DFT results

(101) face of alpha-cristobalite SiO2 carrying 4.9 hydroxyls per square nanometre as single silanols, surface O atom (bonded to Si, and to Mo of the adsorbate; 0.3 Å below the adsorbate-free surface's top heavy atom) beside the adsorbed product of the step O-Mo(NtBu)2(NMe2)* + H → O-Mo(NtBu)2* + HNMe2 (earlier: Mo(NtBu)2(NMe2)2 binds at O-H and loses NMe2 as HNMe2), areal coverage of 0.61 per square nanometer
functional: r2SCAN+rVV10
remark: the product may have lower forms
O-Si bond distance: 1.60 Å
distance from surface O to the bonded Mo atom of the adsorbate: 1.95 Å